crystal	space group	case	theory	remark	net magnetic moment μ [μB/atom]	experiment
hexagonal iron monogermanide	#191	-3.6% uniaxial strain along [1-100], other dimensions held	rev-vdW-DF2	-	0.68	unstrained FeGe (B20, P213): saturation moment per atom 0.5 μB (bulk, field-saturated helimagnet)
Sc3CoIn2	#123	+1.2% biaxial strain in the (110) plane	hybrid DFT (HSE06)	-	0.12	-
YMnRuGe2	#22	-	DFT-LDA	-	0.54	-
CdCo3O4	P-4m2	-	PBEsol+SOC	not the ground state	1.11	-
Zr3MnO	Pm-3m	-	hybrid DFT (HSE06)	-	0.64	-
Rb2CuBr3Cl	Amm2	on the lattice of Rb2AgBr3Cl	hybrid DFT (HSE06)	-	0.14	-
Ti3Mg5	#47	-	TM	-	0.35	-
MnPbF6	#2	on the lattice of MnSnF6	hybrid DFT (HSE06)	-	0.00	-
Fe2CoPtNi2	#99	-	PBEsol+SOC	-	1.44	-
MnHgCl2	#12	+2.4% biaxial strain in the (010) plane, other dimensions held	DFT (PBEsol)	-	0.00	-
NaFeI4	I-4	-	PBEsol+SOC	-	0.00	-
NaLiNi2O4	P-1	-	DFT (PBEsol)	-	0.25	-